Calculated properties

r2SCAN on HSE06 geometries gives a substitutional bismuth impurity at the hafnium site in HfSiO$_4$ (space group I4$_1$/amd, No. 141) (charge 0, spin 1/2, about D2d symmetry, nucleus: Si with 4 O at 1.62 to 1.63 Å, 3.67 Å from the atom with the most spin, mean of 4 alike) (remark: the isotropic part lacks core polarization) a ²⁹Si a$_{iso}$ of -6.53 MHz and an anisotropic ²⁹Si hyperfine constant b (A∥ = a + 2b) of -1.36 MHz.
RPBE on r2SCAN+rVV10 geometries predicts that a shorted capacitor of polar (Pca21) Hf0.5Zr0.5O2 (001) between Mo(110) electrodes (8 cation planes thick, ordered alloy, bcc Mo strained to fit the film, abrupt single-domain model, polarization counted from cubic fluorite, with Zr in place of all the outermost cations at its top interface, polarized away from the top interface) (remark: not checked against measurements) has an E$_⊥$ in the film (normal to the film plane, negative if opposing P) of -1.6 MV/cm.
transition-state theory with Eckart tunneling on ωB97M-V//ωB97X-D3(BJ) predicts that the gas-phase protolysis ScCp2Cl + HCOOH → Sc(HCOO)CpCl + CpH (remark: this method missed its lab check on rates; overstated, as the saddle lies below the reactants) has a log10 per-collision reaction probability (HPL, 100 °C) of -5.0, a log10 per-collision reaction probability (HPL, 200 °C) of -5.3, a log10 per-collision reaction probability (HPL, 300 °C) of -5.4 and a log10 per-collision reaction probability (HPL, 400 °C) of -5.5.
rev-vdW-DF2 predicts that the band of the bend of CH bonded to two C and two Mo (mixed with the C-C stretch of C bonded to three C and Mo; one mode per cell) at the reacting site after the step Pt(MeCp)Me3 → Pt(MeCp)Me2* + Me* on adsorbate-free Mo(110) (computational cell 1.1 nm² in area) (remark: such values missed their lab check in r2SCAN+rVV10; other bonds also changed, which the equation doesn't show; the product may have lower forms) has a harmonic vibrational wavenumber ν̃ of 748 1/cm.
r2SCAN ΔSCF on r2SCAN+rVV10 geometries predicts that a C atom (bonded to H, 2 C and Hf, and to Ru of the surface) of intact adsorbed HfCp2Cl2 on bare Ru(0001) (coverage 0.99 per nm²) (remark: not checked against measurements; partly dissociated, with a bond stretched by over 18%) has a core-level C 1s binding-energy shift (relative to C bonded to H, 2 C and Hf in gaseous HfCp2Cl2, after adding the adsorbate-free surface's work function) of -1.15 eV.
r2SCAN gives a substitutional tantalum impurity at the magnesium site in MgZn$_7$Se$_8$ (space group F$\bar{4}$3m, No. 216) (alloy with ordered site occupancies) a net atomic charge of Ta from Bader analysis, defect charge state +3 of 1.91 e, a net atomic charge of Ta from Bader analysis, defect charge state +2 of 1.73 e and a net atomic charge of Ta from Bader analysis, defect charge state +1 of 1.51 e.
HSE06 ΔSCF on r2SCAN+rVV10 geometries gives a Cl atom (bonded to Si; accepting 2 H bonds from N; one of 2 alike) of intact adsorbed SiCl4 on AlN(10$\bar{1}$0) fully covered with Al-NH$_2$ and N-H groups (one NH$_2$ per top Al, one H per top N) (surface concentration Γ = 1.08 nm⁻²) (remark: its lab check passed, but had no case like this) a BE(Cl 2p3/2) relative to E$_{vac}$ of the surface prior to adsorption (single-line experimental calibration) of 202.41 eV.
r2SCAN ΔSCF on r2SCAN+rVV10 geometries predicts that an F atom (in F4Mo; bonded to Mo, and to Ga of the surface; F-Mo 2.15 Å, F-surface Ga 1.87 Å) of reacted MoF6 (split into F4Mo (on Ga and O) and 2 × F (on Ga)) on pristine β-Ga$_2$O$_3$(010) (surface concentration Γ = 0.73 nm⁻²) (remark: its lab check passed, but had no case like this; the surface is metastable, as it has a lower form; other products may be lower) has a BE(F 1s) relative to E$_{vac}$ of the surface prior to adsorption (single-line experimental calibration) of 691.36 eV.
BEEF-vdW on rev-vdW-DF2 geometries gives an ordered monolayer of the phosphonic acid C12H27O3P (R-PO(OH)2 → RPO3* + H2, R = dodecyl) on bare Ni(111) substrate (remark: not checked against measurements; a small difference, which magnifies errors) an energy change per molecule added on taking the packing density from 3.21 to 3.85 per nm² (negative if energy is released) of 0.8 eV and an energy change per molecule added on taking the packing density from 3.85 to 4.81 per nm² (negative if energy is released) of -1.2 eV.
HSE06 gives a substitutional sulfur impurity at the phosphorus site in GaAl$_3$P$_4$ (space group P$\bar{4}$3m, No. 215) (ordered alloy, chemical potentials referenced to the elemental phases) (remark: not checked against measurements) a defect formation energy at mid-gap of -0.54 eV, a most stable charge state with the Fermi level at midgap of 1 e and a formation energy E$_f$ of the defect with charge +1 for a Fermi level at the top of the valence band of -1.70 eV.
rev-vdW-DF2 gives ScI$_3$ on Al/Sc-terminated Al$_3$Sc(111) with 10.3 preadsorbed H atoms/nm² (slab area 1.16 × 10⁻¹⁴ cm² per cell) (remark: this method missed its lab check on clean surfaces) a ΔE$_{ads}$ (negative for stable adsorption) of -2.80 eV and a weakening of adsorption relative to the clean surface (positive if weaker) of 0.80 eV.
r2SCAN predicts that an O atom (bonded to 3 In and 1 Zn; 2.74 Å from the defect) at an O vacancy holding two H (charge 0; as two H on metals; the missing O was bonded to 3 In and 1 Zn; nearest metals In at 2.0 Å, In at 2.1 Å, In at 2.4 Å, Zn at 2.7 Å and In at 3.3 Å) in a-InZnO (In:Zn = 2:1) (remark: not checked against measurements; a learned potential made the glass; with the core hole its sign may differ) has an initial-state O 1s binding energy relative to the average for oxygen in the defect-free film of 0.31 eV and an initial-state ΔBE(O 1s) vs. the same atom without the defect of 0.08 eV.
RPBE predicts that a single nickel adatom at a close-packed step of V(110) (remark: the adatom is metastable, as it's lower once it enters or rearranges the surface) has a step-foot site energy referenced to the terrace of -0.373 eV.
r2SCAN gives an O atom (bonded to 2 In and 2 Ga; 3.43 Å from the defect) at interstitial H (charge +1; as a hydroxyl; nearest metals Ga at 2.6 Å, In at 2.7 Å, In at 2.8 Å, In at 2.8 Å and Ga at 3.1 Å) in a-InGaO (In:Ga = 2:1) (remark: not checked against measurements; a learned potential made the glass; without the cell's charged background, about 0.2 eV higher per unit of positive charge; with the core hole its sign may differ) an initial-state O 1s binding energy relative to the average for oxygen in the defect-free film of 0.48 eV and an initial-state ΔBE(O 1s) vs. the same atom without the defect of 0.29 eV.
r2SCAN ΔSCF on r2SCAN+rVV10 geometries predicts that an O atom (in a molecule with no bond to the surface; bonded to C and Si; one of 3 alike) of intact adsorbed SiPh(OMe)3 on α-cristobalite SiO$_2$ (101) with a trimethylsiloxy grafting density of 2.4 nm⁻² and a surface OH density of 2.4 nm⁻² (surface concentration Γ = 0.61 nm⁻²) (remark: its lab check passed, but had no case like this; one of several forms of this termination) has a BE(O 1s) relative to E$_{vac}$ of the surface prior to adsorption (single-line experimental calibration) of 537.44 eV, a ΔBE(O 1s) vs. the substrate peak of 0.17 eV, an O 1s CLS in the initial-state approximation, relative to the substrate peak of 0.21 eV and a final-state (screening) contribution to the O 1s binding energy shift from the substrate line of -0.04 eV.
rev-vdW-DF2 gives the reaction Ti(N(CH3)2)2Cl2* → Ti(N(CH3)2)2Cl* + Cl* on Al-terminated γ-TiAl(110) precovered with 7.3 Cl per nm² (slab area 1.37 × 10⁻¹⁴ cm² per cell) (remark: this method missed its lab check on clean surfaces' barriers; the surface itself rearranges; the layer rearranges into a lower form than its reference; the layer has a lower arrangement that the search missed; the saddle has no imaginary mode on a rigid slab; counts from the reactant's rearranged layer; the top may be too high, as its layer is in a higher form than the reactant's; the search may have missed a lower arrangement of the layer; may include a further rebuilding of the surface; the layer is metastable) an activation energy (E$_a$) relative to the adsorbed reactant state of 0.57 eV.
TASK predicts that C replacing O, plus added F, near the interface of an amorphous HfO$_2$ layer on amorphous In$_2$O$_3$ (in the amorphous In$_2$O$_3$, 6.4 Å away from interface 1) (remark: one site in one model; one charge is only metastable; includes a wider rearrangement of the stack; an unsure charge correction; its depth differs with its charge; the same calculation in HSE06 missed its lab check) has a (+5/+3) charge transition level above the a-In$_2$O$_3$ VBM of 3.53 eV.
HSE06 gives platinum at an interstitial site in ZnInGaO$_4$ (space group R3m, No. 160) a shortest Pt–O separation, defect charge 0 of 1.97 angstrom.
r2SCAN gives the 12 O atoms (those within 4 Å of the defect) at an O vacancy (charge 0; the missing O was bonded to 4 In; nearest metals In at 2.0 Å, In at 2.1 Å, In at 2.3 Å, In at 2.8 Å and In at 3.4 Å) in amorphous In2O3 (remark: not checked against measurements; a learned potential made the glass; the structure isn't a minimum in HSE06; it may ionize in a larger cell) a site-averaged initial-state O 1s CLBE shift relative to the same sites without the defect of 0.20 eV.
rev-vdW-DF2 predicts that the reaction Ni(iPr-dad)2* → Ni(iPr-dad)* + iPr-dad* on Al-terminated Ni2Al3(10-11) (iPr-dad: 1,4-diisopropyl-1,4-diazabutadiene) (remark: this method puts whole depositions too far uphill; the surface itself rearranges) has a ΔE$_r$ (each adsorbed species calculated separately) of -4.15 eV.
PBEsol on r2SCAN+rVV10 geometries gives the W/o-ZrO$_2$/W stack in short circuit ((001)-oriented Pca2_1 film, (110)-oriented metal) (8 cation planes thick, bcc W strained to fit the film, abrupt single-domain model, polarization counted from cubic fluorite, with 1/2 O removed and 1/2 F added for each outermost cation at its top interface, at the top electrode) (remark: the same calculation in r2SCAN+rVV10 missed its lab check; includes any change in the interface's bonding) an n-type SBH difference between polarization states (away from minus toward the electrode) of -0.13 eV.
DD-RSH-CAM predicts that cobalt at an interstitial site in GaAlSb$_2$ (space group P$\bar{4}$m2, No. 115) (alloy with ordered site occupancies) has a shortest Co–Sb separation, defect charge +2 of 2.73 angstrom and a shortest Co–Al separation, defect charge +1 of 2.63 angstrom.
r2SCAN predicts that an O atom (bonded to 3 In and 1 Zn; 2.80 Å from the defect) at an O vacancy (charge +2; the missing O was bonded to 2 In and 1 Ga; nearest metals Ga at 2.2 Å, In at 2.3 Å, In at 2.4 Å, Zn at 3.0 Å and In at 3.0 Å) in a-InGaZnO (In:Ga:Zn = 4:1:1) (remark: not checked against measurements; a learned potential made the glass; includes a lasting rearrangement of the glass; without the cell's charged background, about 0.2 eV higher per unit of positive charge; with the core hole its sign may differ) has an initial-state O 1s binding energy relative to the average for oxygen in the defect-free film of 0.01 eV and an initial-state ΔBE(O 1s) vs. the same atom without the defect of 0.12 eV.
HSE06 gives a substitutional iridium impurity at the zirconium site in monoclinic ZrO$_2$ (charge -2, spin 1/2, about C1 symmetry, nucleus: Zr with 7 O at 2.05 to 2.34 Å, 3.63 Å from the atom with the most spin) (remark: not checked against measurements; this charge is never the stable one; the sign means little, as η is near 1) a quadrupole interaction constant eQV_zz/h for zirconium-91 of 28.7 MHz and a η$_Q$ of 0.91.
r2SCAN on HSE06 geometries predicts that a substitutional magnesium impurity at the hafnium site adjacent to a substitutional magnesium impurity at the hafnium site in HfO$_2$ (space group Pca2$_1$, No. 29) (charge -1, spin 1/2, about C1 symmetry, nucleus: Hf with 7 O at 2.06 to 2.28 Å, 4.14 Å from the atom with the most spin) (remark: this charge is never the stable one; the electron may be partly the host's own; the isotropic part lacks core polarization) has a Hf-177 isotropic HFCC of 1.36 MHz and a ¹⁷⁷Hf anisotropic hyperfine parameter b (A∥ = a + 2b) of 0.69 MHz.
G0W0 from r2SCAN + r2SCAN relaxation energies predicts that boron at an interstitial site in luzonite Ga$_3$AlAs$_4$ (space group P$\bar{4}$3m, No. 215) (alloy with ordered site occupancies) (remark: a lower state may be missing; a charge may not be stable; not converged with the cell's size; not checked against measurements) has a (+/0) thermodynamic transition level above the valence band edge of 1.32 eV and a (0/-) thermodynamic transition level above the valence band edge of 1.25 eV.
r2SCAN+rVV10 gives a t-ZrO$_2$ (101) slab in vacuum (P42/nmc, 6 cation layers) (Miller indices based on a 3.6 × 3.6 × 5.2 Å unit cell, unpassivated, 2 Y_Zr + 1 V_O per 45 Å² cell, Y in the first subsurface cation layer) (remark: not checked against measurements) a mean bond-vector displacement upon doping in cation plane 1 from the face nearest the dopants of 0.53 angstrom, a mean bond-vector displacement upon doping in cation plane 2 from the face nearest the dopants of 0.31 angstrom, a mean bond-vector displacement upon doping in cation plane 3 from the face nearest the dopants of 0.10 angstrom, a mean bond-vector displacement upon doping in cation plane 4 from the face nearest the dopants of 0.04 angstrom, a mean bond-vector displacement upon doping in cation plane 5 from the face nearest the dopants of 0.02 angstrom and a mean bond-vector displacement upon doping in cation plane 6 from the face nearest the dopants of 0.01 angstrom.
r2SCAN on HSE06 geometries gives a substitutional iridium impurity at the titanium site in rutile TiO$_2$ (charge 0, spin 1/2, about C2h symmetry, nucleus: O with 2 Ti at 1.91 to 1.95 Å and 1 Ir at 2.02 Å, 2.02 Å from the atom with the most spin, mean of 2 alike) (remark: in a test radical the isotropic part was over 25% off the all-electron value) a ¹⁷O Fermi contact term of -1.43 MHz and a ¹⁷O dipolar hyperfine coupling T (A∥ = a$_{iso}$ + 2T) of -1.59 MHz.
PBEsol on rescaled r2SCAN geometries predicts that one oxygen atom introduced into the amorphous TiSi structure (averaged over models, preferred site half filled, in equilibrium with ³O$_2$ as an ideal gas) (remark: not checked against measurements; a site's energy may be too low, if the glass itself settled; a most stable site has a host atom moved to another place, and a lower one may have been missed; a learned potential made the glass) has a log₁₀ P (gas pressure P in bar) at 25 °C of -125.2, a log₁₀ P (gas pressure P in bar) at 100 °C of -98.1 and a log₁₀ P (gas pressure P in bar) at 400 °C of -50.3.
HSE06-D3//r2SCAN+rVV10 gives SiMe3Cl adsorbed on GaN(0001), with H on three in four of the top Ga atoms (coverage 0.95 per nm², reacted: split into SiC3H9 (on H) and Cl (on Ga), 1 Si-Cl bond opened) (remark: not checked against measurements; the slab has an unscreened polarization field; other products may be lower) a reaction energy for chemisorption from the gas, with reaction at the surface (negative = exothermic) of -1.46 eV.
RPBE ΔSCF on r2SCAN+rVV10 geometries gives a Ge atom (bonded to 2 Cl, and to 3 Cu of the surface) of intact adsorbed GeCl2 on bare Cu(111) (coverage 1.14 per nm²) (remark: not checked against measurements; a 3p hole stands in for the 3d one; at best metastable, as a reacted form is lower) a Ge 3d5/2 BE shift from Ge with 2 bonded Cl neighbors in GeCl$_2$ vapor (WF of the adsorbate-free surface added) of -3.94 eV.
r2SCAN predicts that an O vacancy with 2 F atoms added near the interface between Al$_2$O$_3$ and cation-terminated In$_{0.5}$Ga$_{0.5}$As(001) (interface 1 (cation-terminated upper (001) face of In$_{0.5}$Ga$_{0.5}$As under Al$_2$O$_3$), 0.1 Å into In$_{0.5}$Ga$_{0.5}$As) (remark: one site in one model; shallow levels aren't counted; a nearby site is lower; a lower state of another sort isn't counted) has a thermodynamically stable charge state for all Fermi levels in the In$_{0.5}$Ga$_{0.5}$As gap of 0.00 e.